bare TiC(100) against amorphous SiO2 terminated by 4.1 OH per nm², initial uptake of RuO4 with no inhibitor, precursor partial pressure 10 Pa by transition-state theory on rev-vdW-DF2//r²SCAN+rVV10 (no better than guessing on published processes) (remark: this method missed its lab check on sticking probabilities; first steps on ideal surfaces, not a film's selectivity; one patch of a glass that a learned potential made; the limits are for a further step that takes 1 s or no time; the slab has a lower form; this approach missed its lab check on selectivity; uptake on TiC(100) may be too high) → lower limit of log10 of the uptake rate on TiC(100) over that on SiO2 (150 °C) 12.2, lower limit of log10 of the uptake rate on TiC(100) over that on SiO2 (250 °C) 10.7, lower limit of log10 of the uptake rate on TiC(100) over that on SiO2 (350 °C) 9.6, upper limit of log10 of the uptake rate on TiC(100) over that on SiO2 (150 °C) 24.7, upper limit of log10 of the uptake rate on TiC(100) over that on SiO2 (250 °C) 23.1, upper limit of log10 of the uptake rate on TiC(100) over that on SiO2 (350 °C) 21.9
bare TiN(100), tricarbonyl(cycloheptatriene)molybdenum adsorbed on a full inhibitor layer of aniline (bound by aniline → C6H6N* + ½ H2; 4.5 per nm²), 1.78 nm² cell, gas at 10 Pa by transition-state theory on r²SCAN+rVV10 (remark: not checked against measurements; with estimated vibrations) → log10 of the equilibrium fractional coverage by the intact molecule, ignoring reactions (250 °C) -9.9
distorted cubic TaN(100), bare, reaction HfCp(OMe)3 → C8H13HfO3* + H* (by C-H scission, on the surface's metal atoms; HfCp(OMe)3 = (cyclopentadienyl)trimethoxohafnium), 1.54 nm² supercell by r²SCAN+rVV10 (remark: this method missed its lab check on barriers; a structure isn't fully relaxed; the ideal slab's distortion is peculiar to this cell) → activation barrier (from the adsorbed state) 1.32 eV, transition-state energy (relative to the separated reactants) -3.26 eV
AlN(0001), with NH2 on three in four of the top Al atoms and NH3 on the rest, carrying the product of N-H* + MoCp2H2 → N-MoH2(C5H5)* + CpH, H2 adsorbed, lateral cell area 1.00 nm², under 10 Pa of gas by transition-state theory on r²SCAN+rVV10 (remark: not checked against measurements; the polar slab has an unscreened field; the precursor's own reaction is doubtful) → log10 of the equilibrium fractional coverage by the intact molecule, ignoring reactions (250 °C) -7.8
bare W(110), triisobutylaluminium adsorbed on a full inhibitor layer of butanethiol (bound by BuSH → C4H9S* + ½ H2; 6.1 per nm²), 1.48 nm² cell by rev-vdW-DF2//r²SCAN+rVV10 (remark: not checked against measurements) → molecular adsorption energy (negative if bound) -0.49 eV
hydroxylated monoclinic HfO2(-111), with 2.3 terminal OH and 2.3 bridging OH per nm², bis(ethylcyclopentadienyl)ruthenium adsorbed on a full inhibitor layer of (dimethylamino)trimethylsilane (bound by SiMe3(NMe2) + H* → SiC3H9* + C2H7N; 3.1 per nm²), 1.31 nm² cell by rev-vdW-DF2//r²SCAN+rVV10 (remark: not checked against measurements; crowded by its periodic images) → molecular adsorption energy (negative if bound) -0.57 eV
amorphous MoO3 with an OH density of 4.1 nm⁻², as a model of native Mo oxide, reaction C4H12NOSi* + H2 → C4H13NOSi + H* at a full inhibitor layer of bis(dimethylamino)dimethylsilane (bound by SiMe2(NMe2)2 + H* → SiC4H12N* + C2H7N; 2.0 per nm²), lateral cell area 1.46 nm², under 10 Pa of gas by transition-state theory on rev-vdW-DF2//r²SCAN+rVV10 (remark: r2SCAN+rVV10 missed its lab check on layers' densities and losses; one patch of a glass that a learned potential made; with estimated vibrations) → log10 of the rate constant of the reaction from the adsorbed state in s⁻¹ (250 °C) -6.7
bare NiSi(010) surface, indexed in Pnma with b as the shortest axis, reaction MoO2Cl2 → MoOCl2* + O*, 1.13 nm² supercell by rev-vdW-DF2//r²SCAN+rVV10 (remark: r2SCAN+rVV10 missed its lab check on barriers; other bonds change too; the slab has a lower form) → transition-state energy (relative to the separated reactants) -1.64 eV
methylated a-SiO2 slab modeling SiOCH, bearing 2.8 Si-CH3 groups and 1.4 OH groups per nm², reaction O-[C3H9Si]* + TiI4 → O-TiI3* + [C3H9Si]I at a full inhibitor layer of (dimethylamino)trimethylsilane (bound by SiMe3(NMe2) + H* → SiC3H9* + C2H7N; 0.7 per nm²), 1.45 nm² supercell by rev-vdW-DF2//r²SCAN+rVV10 (remark: not checked against measurements; one patch of a glass that a learned potential made; the slab may have a lower form) → transition-state energy (relative to the separated reactants) 1.67 eV, activation barrier (from the adsorbed state) 2.22 eV, reaction energy (from the separated reactants to the adsorbed products) -0.44 eV, reaction energy (from the separated reactants to the separated products) -0.01 eV
amorphous Ta2O5 with 4.7 OH per nm², carrying the product of O-H* + MoO2(acac)2 → O-MoO2(acac)* + Hacac, reaction MoO2(acac)* + H2 → MoHO2* + Hacac, 1.27 nm² cell, gas at 10 Pa by transition-state theory on HSE06-D3(BJ)//r²SCAN+rVV10 (remark: not checked against measurements; one patch of a glass that a learned potential made; the precursor's own reaction is doubtful; the reference surface relaxed to a lower form; the slab has a lower form) → log10 of the net rate per site in s⁻¹, ignoring competing reactions (150 °C) -12.3, log10 of the net rate per site in s⁻¹, ignoring competing reactions (250 °C) -9.3, log10 of the net rate per site in s⁻¹, ignoring competing reactions (350 °C) -7.4, log10 of the net rate per site in s⁻¹, ignoring competing reactions (450 °C) -6.0
Cu2O(100) with 5.6 bridging OH per nm² (a model of copper's native oxide), carrying the product of O-H* + Ru(EtCp)(dmpd) → O-Ru(EtCp)* + Hdmpd, H2 adsorbed, lateral cell area 1.43 nm², under 10 Pa of gas by transition-state theory on optB88-vdW//r²SCAN+rVV10 (remark: not checked against measurements; the precursor's own reaction is doubtful) → log10 of the equilibrium fractional coverage by the intact molecule, ignoring reactions (250 °C) -7.7
hexagonal-phase La2O3(0001) hydroxylated to 10.0 OH groups/nm², MoO2Cl2 adsorbed on a full inhibitor layer of butanethiol (bound by BuSH + OH* → C4H9S* + H2O; 5.8 per nm²), less one molecule per cell,, 1.20 nm² supercell by transition-state theory on optB88-vdW//r²SCAN+rVV10 (remark: not checked against measurements; the slab has a lower form; the surface has many forms, and lower ones may exist; with estimated vibrations) → log10 of the rate constant of molecular desorption in s⁻¹ (250 °C) 11.0, log10 of the rate constant of molecular desorption in s⁻¹ (400 °C) 12.2, log10 of the rate constant of molecular desorption in s⁻¹ (550 °C) 13.0
a-Al2O3 (7.2 OH/nm²), reaction GeCl4 → GeCl3* + Cl* (with one of the surface's OH pulled off it and onto the Ge, so that the unit has no bond to the surface), lateral cell area 1.11 nm², under 10 Pa of gas by transition-state theory on optB88-vdW//r²SCAN+rVV10 (remark: r2SCAN+rVV10 missed its lab check on sticking probabilities; a lower path may exist; a product has no bond to the surface, and might desorb; includes a surface proton's move; one patch of a glass that a learned potential made; the product can fall back, so it assumes a further step that takes 1 s; the saddle may be that of another motion; the slab has a lower form; with estimated vibrations) → log10 of the net rate per site in s⁻¹, ignoring competing reactions (150 °C) -1.2, log10 of the net rate per site in s⁻¹, ignoring competing reactions (250 °C) -3.3, log10 of the net rate per site in s⁻¹, ignoring competing reactions (350 °C) -5.0, log10 of the net rate per site in s⁻¹, ignoring competing reactions (450 °C) -6.2
NH2/H-terminated Si(100)-(2×1) (one of each per dimer, all NH2 on the same side of the dimer row), reaction Ru(tmm)(CO)3 → Ru(tmm)(CO)2* + CO (Ru(tmm)(CO)3 = tricarbonyl(trimethylenemethane)ruthenium), lateral cell area 1.18 nm², under 10 Pa of gas by transition-state theory on rev-vdW-DF2//r²SCAN+rVV10 (remark: this method missed its lab check on sticking probabilities) → Arrhenius activation energy of the reaction from the adsorbed state (250 °C) 1.66 eV, log10 of the rate constant of the reaction from the adsorbed state in s⁻¹ (250 °C) -2.9, log10 of the reverse rate constant in s⁻¹ (250 °C) 4.9, log10 of the reaction probability per collision (250 °C) -16.5
Si0.5Ge0.5(100) carrying OH on the Si and H on the Ge of each dimer, alternately on either side of the row, reaction HfCl4 → HfCl3* + Cl* (opening one of the surface's Si-Si bonds), 1.22 nm² supercell by r²SCAN+rVV10 (remark: one random arrangement of the alloy) → Hf-Si distance at the transition state (a bond that the reaction forms) 2.70 Å, Cl-Si distance at the transition state (a bond that the reaction forms) 2.24 Å, Hf-Cl distance at the transition state (a bond that the reaction breaks) 3.00 Å, Si-Si distance at the transition state (a bond that the reaction breaks) 3.22 Å, lower bound on the transition state's imaginary frequency 67 cm-1
hydroxylated monoclinic ZrO2(-111), with 4.5 bridging OH per nm², carrying the product of O-H* + Ru(PhEt)(Et-chd) → O-Ru(PhEt)(Et-chd·H)*, reaction Ru(PhEt)(Et-chd·H)* + H2 → RuH(PhEt)* + Et-chd·H2, 1.33 nm² supercell by HSE06-D3(BJ)//r²SCAN+rVV10 (remark: not checked against measurements) → reaction energy (from the separated reactants to the adsorbed products) -0.51 eV, reaction energy (from the separated reactants to the separated products) -0.32 eV, desorption energy of the gaseous product 0.20 eV
clean ruthenium (0001) surface, reaction C3H8ClSi* → CH2* + C2H6ClSi* at a full inhibitor layer of chlorotrimethylsilane (bound by SiMe3Cl → SiC3H8Cl* + ½ H2; 2.5 per nm²), 1.57 nm² supercell by transition-state theory on rev-vdW-DF2//r²SCAN+rVV10 (remark: r2SCAN+rVV10 missed its lab check on layers' densities and losses; some of the layer's molecules broke further as it was packed; with estimated vibrations) → Arrhenius activation energy of the forward reaction (250 °C) 0.00 eV, log10 of the rate constant of the forward reaction in s⁻¹ (250 °C) 12.3, log10 of the forward rate per site in s⁻¹, ignoring the reverse reaction (250 °C) 12.2
clean copper (111) surface, reaction [C6H6N]* + Si(NCO)4 → NCO* + [C6H6N]Si(NCO)3 at a full inhibitor layer of aniline (bound by aniline → C6H6N* + ½ H2; 5.4 per nm²), 1.48 nm² supercell by r²SCAN+rVV10 (remark: not checked against measurements; a higher saddle may lie on the way; a surface atom is drawn up, over an unknown barrier; an unconfirmed saddle) → transition-state energy (relative to the separated reactants) 1.75 eV, activation barrier (from the adsorbed state) 2.20 eV
bare Ru(0001) versus β-Si3N4(0001) with 6.0 OH and 6.0 NH per nm², initial uptake of (benzene)(1,3-cyclohexadiene)ruthenium with no inhibitor, precursor at 10 Pa by transition-state theory on optB88-vdW//r²SCAN+rVV10 (no better than guessing on published processes) (remark: r2SCAN+rVV10 missed its lab check on sticking probabilities; first steps on ideal surfaces, not a film's selectivity; the limits are for a further step that takes 1 s or no time; the slab has a lower form; this approach missed its lab check on selectivity; uptake on Ru(0001) may be too high; uptake on hydroxylated Si3N4 may be too low) → lower limit of log10 of the uptake rate on Ru(0001) over that on hydroxylated Si3N4 (150 °C) 5.5, lower limit of log10 of the uptake rate on Ru(0001) over that on hydroxylated Si3N4 (250 °C) 5.5, lower limit of log10 of the uptake rate on Ru(0001) over that on hydroxylated Si3N4 (350 °C) 5.5, upper limit of log10 of the uptake rate on Ru(0001) over that on hydroxylated Si3N4 (150 °C) 16.8, upper limit of log10 of the uptake rate on Ru(0001) over that on hydroxylated Si3N4 (250 °C) 17.2, upper limit of log10 of the uptake rate on Ru(0001) over that on hydroxylated Si3N4 (350 °C) 17.5
a-TiO2 (4.1 OH nm⁻²) holding the O-Ru(C5H5)(CO)2* left by the reaction of dicarbonyl(cyclopentadienyl)ethylruthenium with O-H*, which releases C2H6, H2 adsorbed, lateral cell area 1.46 nm², under 10 Pa of gas by transition-state theory on rev-vdW-DF2//r²SCAN+rVV10 (remark: not checked against measurements; one patch of a glass that a learned potential made) → log10 of the equilibrium fractional coverage by the intact molecule, ignoring reactions (250 °C) -8.1
bare NiAl(110), methoxo(methyl)bis(methylcyclopentadienyl)hafnium adsorbed, 0.92 nm² cell by transition-state theory on r²SCAN+rVV10 (remark: not checked against measurements) → Arrhenius activation energy of molecular desorption (250 °C) 1.08 eV, log10 of the prefactor of molecular desorption in s⁻¹ (250 °C) 19.9, log10 of the rate constant of molecular desorption in s⁻¹ (150 °C) 7.0, log10 of the rate constant of molecular desorption in s⁻¹ (250 °C) 9.5, log10 of the rate constant of molecular desorption in s⁻¹ (350 °C) 11.2, log10 of the rate constant of molecular desorption in s⁻¹ (450 °C) 12.3
dimerized Ge(100)-(2×1) surface saturated with one H atom per dimer atom, reaction Ge-H* + MoOCl4 → Ge-MoOCl3* + HCl, 1.28 nm² supercell by HSE06-D3(BJ)//r²SCAN+rVV10 (remark: r2SCAN+rVV10 missed its lab check on barriers; its electronic state is in doubt; the path was followed in a higher electronic state) → transition-state energy (relative to the separated reactants) -0.27 eV
Mo(110) with a (2×1) overlayer of 0.5 ML O in threefold hollow sites, reaction Hf(NMe2)4 → C8H23HfN4* + H* (by C-H scission, on the surface's metal atoms; Hf(NMe2)4 = tetrakis(dimethylamido)hafnium) at a full inhibitor layer of aniline (bound by aniline → C6H6N* + ½ H2; 3.9 per nm²), less one molecule per cell,, 1.82 nm² supercell by r²SCAN+rVV10 → reacting C-H distance at the transition state 1.64 Å, reacting H-Mo distance at the transition state 2.15 Å, reacting C-Mo distance at the transition state 3.33 Å
clean platinum (111) versus OH-terminated amorphous SiO2 (4.1 OH/nm²), initial uptake of methoxo(methyl)bis(methylcyclopentadienyl)hafnium with no inhibitor, precursor partial pressure 10 Pa by transition-state theory on optB88-vdW//r²SCAN+rVV10 (no better than guessing on published processes) (remark: r2SCAN+rVV10 missed its lab check on sticking probabilities; first steps on ideal surfaces, not a film's selectivity; one patch of a glass that a learned potential made; the reference surface relaxed to a lower form; the slab has a lower form; this approach missed its lab check on selectivity; uptake on Pt(111) may be too high) → log10 of the uptake rate on Pt(111) over that on SiO2 (150 °C) 0.0, log10 of the uptake rate on Pt(111) over that on SiO2 (250 °C) 0.0, log10 of the uptake rate on Pt(111) over that on SiO2 (350 °C) 0.1
bare Co(0001), reaction Ru(EtCp)(dmpd) → C14H19Ru* + H* (by C-H scission; Ru(EtCp)(dmpd) = (2,4-dimethylpentadienyl)(ethylcyclopentadienyl)ruthenium), 0.84 nm² cell by RPBE//r²SCAN+rVV10 (remark: r2SCAN+rVV10 missed its lab check on barriers; a lower, reacted state exists; crowded by its periodic images; the saddle may be that of another motion) → activation barrier (from the adsorbed state) 1.41 eV